r2SCAN+rVV10 predicts that a film of KPrO2(0001) (R-3m) on CuGaS2(101) (I-42d), fit 2 has an interface separation energy of 0.194 J/m2, a minimum distance across the interface d_min of 3.09 Å and an interface dipole of -2.10 eV.